With r2SCAN with HSE06 band edges, we obtain for the Mg$_{Cu}$ defect in Cu$_2$GaAlO$_4$ [P$\bar{3}$m1] a no-phonon line energy for hole trapping by the defect in charge state 0 of 2.45 eV, a reorganization energy for hole capture by the q = 0 defect of 0.26 eV, a mean energy of the phonons coupled to hole capture by a centre of charge 0 of 83 meV, a S (Huang–Rhys, lower bound) for h⁺ capture at q = 0 of 3.1, a classical barrier for nonradiative hole capture in charge state 0 of 4.72 eV and a vertical emission energy for radiative hole capture by the 0 state of 2.20 eV.
With r2SCAN+rVV10 with HSE06 band edges, we obtain for the Va$_{N}$ defect in C$_7$H$_6$Cl$_2$N$_4$ [P2$_1$/c] (Wyckoff position 4e at (0.23, 0.74, 0.64)) a no-phonon line energy for hole trapping by the defect in charge state -1 of 3.09 eV, a reorganization energy for hole capture by the q = -1 defect of 0.23 eV, a mean energy of the phonons coupled to hole capture by a centre of charge -1 of 107 meV, a classical barrier for nonradiative hole capture in charge state -1 of 8.87 eV, a vertical emission energy for radiative hole capture by the -1 state of 2.86 eV and a full width at half maximum of the emission band at 300 K for hole capture at charge -1 of 0.38 eV.
Calculations on C on O's site in rock-salt SrO [Fm-3m] with r2SCAN with HSE06 band edges (remark: further charges may be stable) yield a zero-phonon line for electron capture in charge state +4 of 2.48 eV, a relaxation energy for electron capture in charge state +4 of 1.39 eV, a luminescence peak if a centre of charge +4 captures an electron radiatively of 1.08 eV and an emission FWHM at 300 K for electron capture in charge state +4 of 0.67 eV.
With r2SCAN with HSE06 band edges, we obtain for F on O's site in SrGa2Si2O8 [C2/c] (site 8f at 0.14 0.46 0.39) a no-phonon line energy for hole trapping by the defect in charge state -1 of 4.19 eV, a reorganization energy for hole capture by the q = -1 defect of 2.35 eV, a mean energy of the phonons coupled to hole capture by a centre of charge -1 of 51 meV, a classical barrier for nonradiative hole capture in charge state -1 of 0.36 eV, a vertical emission energy for radiative hole capture by the -1 state of 1.84 eV and a full width at half maximum of the emission band at 300 K for hole capture at charge -1 of 0.94 eV.
Calculations on the O$_{i}$ defect in tetragonal strontium hafnate [I4/mcm] with r2SCAN with HSE06 band edges (remark: further charges may be stable; The perfect crystal gains by a distortion that a defect or a carrier set off in another calculation, so it is probably unstable at 0 K, and these numbers are for the undistorted form) yield a zero-phonon line for electron capture in charge state 0 of 3.24 eV and a relaxation energy for electron capture in charge state 0 of 3.42 eV.
Calculations on H vacancy in AgC3N2H6S [P-1] (site 2i at 0.4 0.34 0.5) with r2SCAN+rVV10 with HSE06 band edges (remark: further charges may be stable) yield a zero-phonon line for electron capture in charge state +1 of 2.49 eV, a relaxation energy for electron capture in charge state +1 of 1.19 eV, a mean phonon energy ħω for electron capture at q = +1 of 107 meV, a classical barrier for nonradiative electron capture in the +1 charge state of 0.35 eV, a luminescence peak if a centre of charge +1 captures an electron radiatively of 1.30 eV and an emission FWHM at 300 K for electron capture in charge state +1 of 0.86 eV.
With r2SCAN with HSE06 band edges, we obtain for the Cl$_{O}$ defect in BeSeO$_3$·H$_2$O [P2$_1$2$_1$2$_1$] (4a position with (x, y, z) = (0.23, 0.42, 0.14)) (remark: further charges may be stable) a no-phonon line energy for hole trapping by the defect in charge state -1 of 3.50 eV, a reorganization energy for hole capture by the q = -1 defect of 1.09 eV, a mean energy of the phonons coupled to hole capture by a centre of charge -1 of 105 meV, a classical barrier for nonradiative hole capture in charge state -1 of 1.33 eV, a vertical emission energy for radiative hole capture by the -1 state of 2.41 eV and a full width at half maximum of the emission band at 300 K for hole capture at charge -1 of 0.81 eV.
Calculations on Te on Zn's site in Mg3ZnTe4 [P-43m] with r2SCAN+rVV10 with HSE06 band edges yield a no-phonon line energy for hole trapping by the defect in charge state -1 of 1.83 eV, a reorganization energy for hole capture by the q = -1 defect of 0.85 eV, a mean energy of the phonons coupled to hole capture by a centre of charge -1 of 13 meV, a S (Huang–Rhys, lower bound) for h⁺ capture at q = -1 of 66.0, a classical barrier for nonradiative hole capture in charge state -1 of 0.28 eV and a vertical emission energy for radiative hole capture by the -1 state of 0.98 eV.
With r2SCAN with HSE06 band edges, we obtain for F on O's site in MgHgO2 [R-3m] a no-phonon line energy for hole trapping by the defect in charge state 0 of 2.02 eV, a reorganization energy for hole capture by the q = 0 defect of 0.68 eV, a mean energy of the phonons coupled to hole capture by a centre of charge 0 of 46 meV, a S (Huang–Rhys, lower bound) for h⁺ capture at q = 0 of 14.8, a classical barrier for nonradiative hole capture in charge state 0 of 0.67 eV and a vertical emission energy for radiative hole capture by the 0 state of 1.35 eV.
Calculations on interstitial O in MgZn2O3 [Imm2] with r2SCAN with HSE06 band edges yield a no-phonon line energy for hole trapping by the defect in charge state -1 of 2.73 eV, a reorganization energy for hole capture by the q = -1 defect of 1.38 eV, a vertical emission energy for radiative hole capture by the -1 state of 1.35 eV and a full width at half maximum of the emission band at 300 K for hole capture at charge -1 of 0.64 eV.
With r2SCAN with HSE06 band edges, we obtain for the Si$_{Sb}$ defect in Rb$_2$SbB$_3$O$_8$ [P2$_1$/c] (remark: further charges may be stable) a zero-phonon line for electron capture in charge state 0 of 3.03 eV, a relaxation energy for electron capture in charge state 0 of 1.35 eV, a mean phonon energy ħω for electron capture at q = 0 of 94 meV, a lower limit of the Huang-Rhys parameter for electron capture at q = 0 of 14.4, a classical barrier for nonradiative electron capture in the 0 charge state of 0.52 eV and a luminescence peak if a centre of charge 0 captures an electron radiatively of 1.68 eV.
Calculations on the Cr$_{Mg}$ defect in MgCdTe$_2$ [R3m] with r2SCAN+rVV10 with HSE06 band edges yield a no-phonon line energy for hole trapping by the defect in charge state -1 of 1.59 eV, a reorganization energy for hole capture by the q = -1 defect of 0.17 eV, a mean energy of the phonons coupled to hole capture by a centre of charge -1 of 21 meV, a S (Huang–Rhys, lower bound) for h⁺ capture at q = -1 of 7.9, a classical barrier for nonradiative hole capture in charge state -1 of 3.06 eV and a vertical emission energy for radiative hole capture by the -1 state of 1.42 eV.